Simulation summary

DFT-PBEsol run on Q³ α-cristobalite SiO2(101) surface (4.9 SiOH nm⁻²), band of the bend of OH bonded to Si (mixed with the Si-O stretch of OH bonded to Si; motion of the slab's own bonds; the lower in wavenumber of 2 such; 2 modes per cell) at the reacting site before the step O-Hf(C5H5)(OH)2* + H2O → O-Hf(OH)3* + CpH (earlier: HfCp(NMe2)3 binds at O-H and loses NMe2 as HNMe2, then H2O replaces the grafted group's NMe2 with OH, releasing HNMe2 (twice)), 1.6 nm² supercell (remark: such values missed their lab check in r2SCAN+rVV10) finished: intensity-weighted band center in the harmonic approximation = 1001 cm-1
DFT-HSE06 run on wurtzite aluminum nitride, B–vacancy defect pair (B_Al–V_N), charge 0, spin 1/2, about Cs symmetry, nucleus: N with 1 B at 1.62 Å and 3 Al at 1.91 to 1.94 Å, 1.62 Å from the atom with the most spin, mean of 2 alike finished: nitrogen-14 hyperfine interaction tensor eigenvalue closest to zero = 7.48 MHz, ¹⁴N A-tensor eigenvalue of intermediate magnitude = 7.60 MHz, A(¹⁴N) principal value (largest in magnitude) = 12.6 MHz, core-polarization contribution to the ¹⁴N isotropic hyperfine coupling constant = -0.84 MHz
rev-vdW-DF2//r2SCAN+rVV10 run on initially clean Si(111)-(2×2) adatom–rest-atom surface after adsorption of 5.2 F atoms per nm², removal of one surface atom as SiF4(g), surface unit cell of 1.53 nm² (remark: not checked against measurements; a rebuilt layer, which a real surface needn't reach; an upper bound) finished: removal energy at the easiest site found, with any ligands taken from the surface = 2.33 eV
BEEF-vdW on rescaled rev-vdW-DF2 geometries run on Sb in place of one Mo atom in the top plane of the Mo(100) surface (remark: the same calculation in rev-vdW-DF2 missed its lab check on pure metals) finished: substitutional incorporation energy (Sb source: gaseous SbH3 minus 3/2 H2, Mo sink: crystalline Mo) = -3.36 eV, energy change on moving the impurity to this site from an equivalent site 4.6 Å below the surface = -3.15 eV
PBEsol on HSE06 geometries run on beta-gallium oxide [C2/m, No. 12], S atom occupying an O lattice site (S_O), charge +3, spin 1/2, on the O site with 3 Ga at a mean 1.91 Å, about C1 symmetry, nucleus: Ga with 3 O at 1.78 to 1.81 Å and 1 S at 2.36 Å, 2.36 Å from the atom with the most spin (remark: this charge is never the stable one; the isotropic part lacks core polarization) finished: ⁶⁹Ga isotropic hyperfine coupling = -22.1 MHz, Ga-69 dipolar hyperfine constant A_dip (A∥ = A_iso + 2A_dip) = -0.70 MHz
DFT-r2SCAN run on In-Zn-O in the amorphous phase (In:Zn at. ratio 2:1), O atom (bonded to 3 In; 2.89 Å from the defect) at an O vacancy (charge 0; the missing O was bonded to 3 In; nearest metals In at 1.3 Å, In at 1.7 Å, In at 3.4 Å, Zn at 3.5 Å and In at 3.5 Å) (remark: not checked against measurements; a learned potential made the glass; the structure isn't a minimum in HSE06; it may ionize in a larger cell; includes a lasting rearrangement of the glass; with the core hole its sign may differ) finished: O 1s binding energy shift in the initial-state approximation, relative to the O mean in the pristine film = 0.10 eV, initial-state O 1s core-level binding energy shift relative to the same atom in the defect-free structure = -0.01 eV
PBEsol ΔSCF on r2SCAN geometries run on monoclinic hafnium oxide, C–Nb defect pair (C_O–Nb_Hf), charge +3, on the O site with 3 Hf at 2.04 to 2.14 Å, atom: O with 1 C at 1.50 Å, 1 Nb at 2.12 Å and 2 Hf at 2.33 to 2.51 Å, 1.5 Å from the defect (remark: such values missed their lab check) finished: O 1s BE shift referenced to the same crystallographic site in the pristine host = 2.25 eV, O 1s core-level binding energy shift relative to the average over O sites in the perfect crystal = 2.01 eV
HSE06+D3(BJ)//r2SCAN+rVV10 run on 2-atom W nanocluster on the clean surface of hexagonal La2O3, (0001) orientation, non-reacted adsorption configuration (remark: the same calculation in r2SCAN+rVV10 missed its lab check) finished: total energy difference, heaped or upright configuration minus flat-lying configuration = 1.86 eV
DFT-r2SCAN run on ScAl [Pm-3m, No. 221], vacancy-mediated migration of Ti, substitutional on the Sc site, paired with V_Sc finished: QTAIM charge of Ti in the ground-state configuration = 0.79 e, m_Ti, lowest-energy state = 0.28 Bohr magnetons, relaxation volume in the lowest-energy state = -17.7 Å3, shortest Ti-Al distance in the lowest-energy state = 2.80 Å, shortest Ti-Sc distance in the lowest-energy state = 3.29 Å
optB88-vdW//rev-vdW-DF2 run on the reaction HCOOH* → COOH* + H* on Ru(0001) precovered with 1.9 (Cp) per nm², 1.59 nm² cell (remark: the same calculation in rev-vdW-DF2 missed its lab check on clean surfaces' barriers; the clean surface's cell may differ in width) finished: transition-state energy relative to that on the clean surface, both referenced to the gas phase = 0.03 eV
rev-vdW-DF2 run on Ti(C6H6)2 adsorbed on the H-precovered Si-terminated C54-TiSi2(111) surface (13.2 H/nm²), 1.82 nm² surface supercell (remark: the surface itself rearranges; the layer rearranges into a lower form than its reference; the layer has a lower arrangement that the search missed; the search may have missed a lower arrangement of the layer; may include a further rebuilding of the surface) finished: Bader charge on the adsorbate (net) = 0.24 e, adsorption-induced work function shift Δφ = -0.80 eV, largest harmonic frequency of the adsorbed species = 3127 cm-1
DFT-r2SCAN run on rhombohedral lanthanum aluminate [R-3c, No. 167], Si–vacancy defect pair (Si_Al–V_Al), charge -2, C1 symmetry, atom: the defect's Si, with 6 O as neighbours finished: largest eigenvalue of the on-site force-constant matrix (all other atoms held fixed) = 35.6 eV/Å², intermediate principal value of the onsite force-constant tensor Φ_ii (all other atoms clamped) = 21.6 eV/Å², smallest eigenvalue of the on-site force-constant matrix with all other atoms held fixed = 21.4 eV/Å²
LAK on r2SCAN geometries run on Ga-Zn-O in the amorphous phase (Ga:Zn at. ratio 2:1), O atom (bonded to 2 Ga and 1 Zn; 2.95 Å from the defect) at an O vacancy holding one H (charge -1; as H on metal; the missing O was bonded to 3 Ga; nearest metals Ga at 1.6 Å, Ga at 1.7 Å, Ga at 2.2 Å, Zn at 3.3 Å and Ga at 3.5 Å) (remark: such values missed their lab check; a learned potential made the glass; metals trap two of the electrons; the sign means little, as η is near 1) finished: ¹⁷O quadrupole coupling C_Q (eQV_zz/h) = -5.27 MHz
rev-vdW-DF2 run on bare GaN(10-10), ordered monolayer of the carboxylic acid C12H24O2 (R-COOH → RCOO* + H*, R = undecyl, H* on a surface anion), 3.04 molecules per nm², 1 per cell (remark: this kind of calculation missed its lab check; such changes were mostly too negative) finished: WF shift vs. uncoated substrate (flat-band vacuum-level step) = -1.16 eV
HSE06 ΔSCF run on HfO2/SiO2 on Si0.75Ge0.25(001) strained to Si, Si atom (bonded to 1 F at 1.61 Å, 2 Ge at 2.34 to 2.35 Å and 1 Si at 2.42 Å; bonded to the added F; 0.7 Å into the Si0.75Ge0.25 from the Si0.75Ge0.25/SiO2 interface at the channel's lower face) at a Si dangling bond (backed by two Ge and one Si) with added F (charge 0; at the Si0.75Ge0.25/SiO2 interface at the channel's lower face) in a stack (remark: atoms' shifts narrowly missed their lab check; one small model of the interface; the alloy is an ordered stand-in; the frozen core made Si's shifts 12% too large in test molecules) finished: Si 2p binding energy shift with respect to the same atom without the defect = 1.07 eV
HSE06 (relaxed in HSE06) run on substitutional Cl at the O site in low-density amorphous InGaZnO4 (ρ = 5.53 g/cm³), O site, bond lengths before defect formation: 1.85 Å to Ga, 1.93 Å to Zn, 2.14 Å to In, ε_F at CBM, vs. ½Cl2 and ½O2 (remark: a learned potential made the glass; not checked against measurements; one site in one model; includes a lasting rearrangement of the glass) finished: E_form, charge state +1 = 0.89 eV
PBEsol (partly with r2SCAN force constants) + T-matrix and Boltzmann transport run on 4H-silicon carbide [P63mc, No. 186], Ta atom occupying a C lattice site (Ta_C), 4H structure, tantalum shifted off the quasicubic carbon site to an interstitial-like position next to the vacancy, 1×10²⁰ defects per cm³ in the +3 charge state, ignoring scattering by free carriers (remark: the same calculation in r2SCAN missed its lab check on dopants that give free carriers; the defect's scattering is probably a little low; from a small supercell, whose images affect the defect strongly) finished: lattice thermal conductivity perpendicular to the c axis at 300 K = 88.5 W m⁻¹ K⁻¹, lattice thermal conductivity along the c axis at 300 K = 84.9 W m⁻¹ K⁻¹
r2SCAN ΔSCF on r2SCAN+rVV10 geometries run on hydroxylated α-Al2O3(0001), with 15.3 bridging OH per nm², C atom (in C6H14O3V; bonded to 3 H and C; one of 4 alike) of the adsorbed product of the step O-H* + VO(OiPr)3 → O-VO(OiPr)2* + iPrOH, coverage 0.73 per nm² (remark: not checked against measurements; the product may have lower forms) finished: core-level C 1s binding-energy shift (relative to C bonded to 3 H and C in gaseous VO(OiPr)3) = -0.60 eV, initial-state part of the C 1s shift (relative to C bonded to 3 H and C in gaseous VO(OiPr)3) = 0.03 eV, final-state (screening) part of the C 1s shift (relative to C bonded to 3 H and C in gaseous VO(OiPr)3) = -0.63 eV
r2SCAN+rVV10 run on single molybdenum adatom at the B-type step edge, with its triangular microfacet, on osmium (0001) finished: distance to the nearest Os atom at the step's foot = 2.47 Å, Bader atomic charge at the step foot = 0.65 e, Hirshfeld local magnetic moment magnitude at the bottom of the step = 0.00 Bohr magnetons
transition-state theory on rev-vdW-DF2//r2SCAN+rVV10 run on bare Ge(100), with buckled dimers (p(2×2)), reaction SiH2Cl2 → SiH2Cl* + Cl* (dissociative adsorption), 1.28 nm² cell (remark: r2SCAN+rVV10 missed its lab check on barriers; a barrierless path may exist) finished: log10 of the reaction rate per free site in s⁻¹ from the gas at 1 Torr and 100 °C = 1.2, log10 of the reaction rate per free site in s⁻¹ from the gas at 1 Torr and 200 °C = 1.1, log10 of the reaction rate per free site in s⁻¹ from the gas at 1 Torr and 300 °C = 1.0, log10 of the reaction rate per free site in s⁻¹ from the gas at 1 Torr and 400 °C = 1.0, common logarithm of the rate constant in s⁻¹ for the adsorbed reactant to cross the barrier at 100 °C = 7.5, common logarithm of the rate constant in s⁻¹ for the adsorbed reactant to cross the barrier at 200 °C = 8.3
r2SCAN on HSE06 geometries run on monoclinic zirconia, Ge–Hf defect pair (Ge_Zr–Hf_Zr), charge +1, spin 1/2, about C1 symmetry, nucleus: Zr with 7 O at 2.03 to 2.22 Å, 2.22 Å from the atom with the most spin finished: ⁹¹Zr nuclear quadrupole coupling constant (NQCC) = -36.2 MHz, spin density integrated over the atom's Voronoi cell = -0.011 electrons
RPBE run on Sn at the Σ3 symmetric tilt boundary with (111) boundary plane and [1-10] tilt axis in fcc Ir, one solute per 0.77 nm² of boundary area (remark: only its sign in r2SCAN was checked against measurements) finished: Rice-Wang change in work of separation per solute atom, solute left in its as-cleaved position (negative if embrittling) = -1.85 eV
DFT-HSE06 run on HZO [P21, No. 4], interstitial Pt atom (Pt_i), atomically ordered alloy (remark: a lower state may be missing; spin-orbit coupling matters here, and is left out; less sure for a partly filled d or f shell; the host's gap may be too narrow; this method missed its lab check) finished: transition level ε(4+/2+) measured from the VBM = 1.70 eV, transition level ε(4+/2+) measured down from the CBM = 4.04 eV, transition level ε(2+/0) measured from the VBM = 3.11 eV, transition level ε(2+/0) measured down from the CBM = 2.63 eV
r2SCAN+rVV10 run on wurtzite Al0.75Sc0.25N with O on 6.25% of the anion sites and compensating vacancies on 2.08% of the cation sites, (0001) film at +2% biaxial strain, one quasi-random Al35Sc12N45O3 cell, uniform polarization reversal through the layered hexagonal structure (remark: not checked against measurements) finished: energy barrier for polarization reversal = 161.8 meV per formula unit, relative energy of the reversed state (initial state = 0, dopants not redistributed) = 9.6 meV per formula unit